charge-compensated Gd/Ge co-doped polar orthorhombic HfO2 (Pca2_1) with Gd on 12.5% and Ge on 6.25% of cation sites and vacancies on 3.12% of O sites (stress-free, one quasi-random Hf26Gd4Ge2O62 cell) was studied in r²SCAN+rVV10 (remark: not checked against measurements), where its K_VRH equals 201 GPa and its shear modulus (Voigt–Reuss–Hill average) equals 87 GPa.
Within HSE06, polar orthorhombic (Pca21) Hf0.75Zr0.25O2 with uncompensated vacancies on 6.25% of the O sites (stress-free, one quasi-random Hf24Zr8O60 cell) (remark: not checked against measurements) is found to have a K_VRH of 206 GPa and a shear modulus (Voigt–Reuss–Hill average) of 110 GPa.
polar orthorhombic (Pca21) Hf0.5Zr0.5O2 with Ga on 6.25% of the cation sites and F on 3.12% of the anion sites (stress-free, one quasi-random Hf15Zr15Ga2O62F2 cell) was studied in LDA (remark: not checked against measurements), where its K_VRH equals 216 GPa and its shear modulus (Voigt–Reuss–Hill average) equals 104 GPa.
polar orthorhombic ZrO2 (space group 29) with cation-site Pb at 9.38% and compensating O vacancies on 4.69% of the O sublattice (stress-free, one quasi-random Zr29Pb3O61 cell) was studied in PBEsol (remark: not checked against measurements), where its K_VRH equals 154 GPa and its shear modulus (Voigt–Reuss–Hill average) equals 78 GPa.
tetragonal P42/nmc HfO2 with Sm substituting 12.5% of the cation sites and charge-compensating vacancies on 3.12% of the O sites (stress-free, one quasi-random Hf28Sm4O62 cell) was studied in r²SCAN+rVV10 (remark: not checked against measurements; the tetragonal cell is distorted, and is tetragonal only on average; nearer to cubic than to tetragonal), where its K_VRH equals 216 GPa and its shear modulus (Voigt–Reuss–Hill average) equals 75 GPa.
the tetragonal P42/nmc phase of HfO2 with La (6.25% of cation sites) and Al (6.25% of cation sites), charge-balanced by vacancies on 3.12% of the O sublattice (stress-free, one quasi-random Hf28La2Al2O62 cell) was studied in r²SCAN+rVV10 (remark: not checked against measurements; the tetragonal cell is distorted, and is tetragonal only on average), where its K_VRH equals 208 GPa and its shear modulus (Voigt–Reuss–Hill average) equals 78 GPa.
polar o-ZrO2 with 9.38% of the cations replaced by Ti (stress-free, one quasi-random Zr29Ti3O64 cell) was studied in PBEsol (remark: not checked against measurements), where its K_VRH equals 155 GPa and its shear modulus (Voigt–Reuss–Hill average) equals 93 GPa.
Within PBEsol, charge-compensated Al/Ge co-doped polar orthorhombic Hf0.5Zr0.5O2 (Pca2_1) with Al on 6.25% and Ge on 3.12% of cation sites and vacancies on 1.56% of O sites (stress-free, one quasi-random Zr15Hf14Al2GeO63 cell) (remark: not checked against measurements; uncertain, as one strain is very soft) is found to have a K_VRH of 191 GPa and a shear modulus (Voigt–Reuss–Hill average) of 80 GPa.
tetragonal (P42/nmc) ZrO2 co-doped with 3.12 at.% Sr and 3.12 at.% Mo (cation basis) (stress-free, one quasi-random Zr30SrMoO64 cell) was studied in r²SCAN+rVV10 (remark: not checked against measurements), where its K_VRH equals 183 GPa and its shear modulus (Voigt–Reuss–Hill average) equals 64 GPa.
Within r²SCAN+rVV10, tetragonal (P42/nmc) HfO2 with N on 3.12% of the anion sites and F on 3.12% of the anion sites (stress-free, Hf32O60N2F2 cell) (remark: not checked against measurements; the tetragonal cell is distorted, and is tetragonal only on average) is found to have a K_VRH of 205 GPa and a shear modulus (Voigt–Reuss–Hill average) of 81 GPa.
monoclinic (P21/c) HfO2 with Y on 12.5% of the cation sites and compensating vacancies on 3.12% of the O sites, with the dopants filling adjacent cation planes in turn, normal to the polar phase's a axis (stress-free, Hf28Y4O62 cell) was studied in r²SCAN+rVV10 (remark: not checked against measurements), where its K_VRH equals 192 GPa and its shear modulus (Voigt–Reuss–Hill average) equals 93 GPa.
polar orthorhombic (Pca21) ZrO2 with Y on 6.25% of the cation sites and compensating vacancies on 1.56% of the O sites, with the dopants filling adjacent cation planes in turn, normal to the polar phase's c axis (stress-free, Zr30Y2O63 cell) was studied in PBEsol (remark: not checked against measurements), where its K_VRH equals 207 GPa and its shear modulus (Voigt–Reuss–Hill average) equals 92 GPa.
Within r²SCAN+rVV10, ZrO2 with the monoclinic P21/c structure, Sm acceptors on 6.25% of the cation sublattice, O-site vacancies (1.56%) providing charge compensation (stress-free, one quasi-random Zr30Sm2O63 cell) (remark: not checked against measurements) is found to have a K_VRH of 178 GPa and a shear modulus (Voigt–Reuss–Hill average) of 83 GPa.
Within PBEsol, Pca2₁ ZrO2 with Sc on 3.12% and V on 3.12% of the cation sites (stress-free, one quasi-random Zr30ScVO64 cell) (remark: not checked against measurements) is found to have a K_VRH of 191 GPa and a shear modulus (Voigt–Reuss–Hill average) of 95 GPa.
Pca2₁ ZrO2 with Zn on 3.12% and Mo on 3.12% of the cation sites (stress-free, one quasi-random Zr30ZnMoO64 cell) was studied in r²SCAN+rVV10 (remark: not checked against measurements), where its K_VRH equals 191 GPa and its shear modulus (Voigt–Reuss–Hill average) equals 101 GPa.
Within r²SCAN+rVV10, polar orthorhombic ZrO2 (space group 29) with cation-site K at 6.25% and compensating O vacancies on 4.69% of the O sublattice (stress-free, one quasi-random Zr30K2O61 cell) (remark: not checked against measurements; a more distorted form of the stress-free polar phase is lower) is found to have a K_VRH of 183 GPa and a shear modulus (Voigt–Reuss–Hill average) of 90 GPa.
charge-compensated Y/Ti co-doped polar orthorhombic HfO2 (Pca2_1) with Y on 6.25% and Ti on 3.12% of cation sites and vacancies on 1.56% of O sites (stress-free, one quasi-random Hf29Y2TiO63 cell) was studied in r²SCAN+rVV10 (remark: not checked against measurements), where its K_VRH equals 222 GPa and its shear modulus (Voigt–Reuss–Hill average) equals 109 GPa.
Within r²SCAN, polar orthorhombic HfO2 (space group 29) with cation-site Tm at 12.5% and compensating O vacancies on 3.12% of the O sublattice (stress-free, one quasi-random Hf28Tm4O62 cell) (remark: not checked against measurements) is found to have a K_VRH of 210 GPa and a shear modulus (Voigt–Reuss–Hill average) of 95 GPa.
Within r²SCAN+rVV10, La,Ga-codoped m-Hf0.5Zr0.5O2 (P21/c), 3.12% La and 3.12% Ga per cation site, compensating V_O on 1.56% of O sites (stress-free, one quasi-random Hf15Zr15LaGaO63 cell) (remark: not checked against measurements) is found to have a K_VRH of 181 GPa and a shear modulus (Voigt–Reuss–Hill average) of 90 GPa.
Within PBEsol, ZrO2 (polar orthorhombic, No. 29) doped with Y on 12.5% of cation sites and F on 6.25% of anion sites (stress-free, one quasi-random Zr28Y4O60F4 cell) (remark: not checked against measurements) is found to have a K_VRH of 200 GPa and a shear modulus (Voigt–Reuss–Hill average) of 95 GPa.
Within PBEsol, polar orthorhombic Hf0.5Zr0.5O2 (space group 29) with cation-site Lu at 6.25% and compensating O vacancies on 1.56% of the O sublattice (stress-free, one quasi-random Hf15Zr15Lu2O63 cell) (remark: not checked against measurements) is found to have a K_VRH of 210 GPa and a shear modulus (Voigt–Reuss–Hill average) of 101 GPa.
o-ZrO2 (Pca2₁, polar) with 1.56% of O sites vacant and uncompensated (stress-free, Zr32O63 cell) was studied in LDA (remark: not checked against measurements), where its K_VRH equals 219 GPa and its shear modulus (Voigt–Reuss–Hill average) equals 108 GPa.
tetragonal (P42/nmc) ZrO2 with La on 12.5% of the cation sites and F on 6.25% of the anion sites (stress-free, one quasi-random Zr28La4O60F4 cell) was studied in r²SCAN+rVV10 (remark: not checked against measurements; the tetragonal cell is distorted, and is tetragonal only on average), where its K_VRH equals 187 GPa and its shear modulus (Voigt–Reuss–Hill average) equals 65 GPa.
charge-compensated Gd/Ge co-doped polar orthorhombic ZrO2 (Pca2_1) with Gd on 6.25% and Ge on 3.12% of cation sites and vacancies on 1.56% of O sites (stress-free, one quasi-random Zr29Gd2GeO63 cell) was studied in LDA (remark: not checked against measurements), where its K_VRH equals 208 GPa and its shear modulus (Voigt–Reuss–Hill average) equals 88 GPa.
Within PBEsol, polar orthorhombic HfO2 (space group 29) with cation-site Pb at 6.25% and compensating O vacancies on 3.12% of the O sublattice (stress-free, one quasi-random Hf30Pb2O62 cell) (remark: not checked against measurements) is found to have a K_VRH of 188 GPa and a shear modulus (Voigt–Reuss–Hill average) of 99 GPa.
charge-compensated La/Ti co-doped polar orthorhombic HfO2 (Pca2_1) with La on 12.5% and Ti on 6.25% of cation sites and vacancies on 3.12% of O sites (stress-free, one quasi-random Hf26La4Ti2O62 cell) was studied in r²SCAN+rVV10 (remark: not checked against measurements; the polar phase is strongly distorted; uncertain, as one strain is very soft), where its K_VRH equals 178 GPa and its shear modulus (Voigt–Reuss–Hill average) equals 74 GPa.
tetragonal (P42/nmc) Hf0.5Zr0.5O2 doped with 6.25 at.% Ce (cation basis) (stress-free, one quasi-random Hf15Zr15Ce2O64 cell) was studied in r²SCAN+rVV10 (remark: not checked against measurements), where its K_VRH equals 197 GPa and its shear modulus (Voigt–Reuss–Hill average) equals 72 GPa.
Ta-doped polar orthorhombic (Pca2_1) ZrO2 with Ta on 12.5% of the cation sites and compensating vacancies on 3.12% of the cation sites (stress-free, one quasi-random Zr27Ta4O64 cell) was studied in LDA (remark: not checked against measurements), where its K_VRH equals 208 GPa and its shear modulus (Voigt–Reuss–Hill average) equals 102 GPa.
charge-compensated Y/Sc co-doped polar orthorhombic ZrO2 (Pca2_1) with Y on 6.25% and Sc on 6.25% of cation sites and vacancies on 3.12% of O sites (stress-free, one quasi-random Zr28Y2Sc2O62 cell) was studied in r²SCAN+rVV10 (remark: not checked against measurements; a more distorted form of the stress-free polar phase is lower), where its K_VRH equals 207 GPa and its shear modulus (Voigt–Reuss–Hill average) equals 91 GPa.
Within PBEsol, polar orthorhombic HfO2 (space group 29) with cation-site Y at 6.25% and compensating O vacancies on 1.56% of the O sublattice (stress-free, one quasi-random Hf30Y2O63 cell) (remark: not checked against measurements) is found to have a K_VRH of 213 GPa and a shear modulus (Voigt–Reuss–Hill average) of 104 GPa.
Within r²SCAN+rVV10, Pca21 Al:HfO2 (12.5% Al on the cation sublattice, 3.12% compensating V_O on the O sublattice, dopants filling adjacent (001) cation planes in sequence) (stress-free, Hf28Al4O62 cell) (remark: not checked against measurements; uncertain, as one strain is very soft) is found to have a K_VRH of 185 GPa and a shear modulus (Voigt–Reuss–Hill average) of 83 GPa.
polar orthorhombic ZrO2 (space group 29) with cation-site Ni at 9.38% and compensating O vacancies on 4.69% of the O sublattice (stress-free, one quasi-random Zr29Ni3O61 cell) was studied in HSE06 (remark: not checked against measurements), where its K_VRH equals 172 GPa and its shear modulus (Voigt–Reuss–Hill average) equals 80 GPa.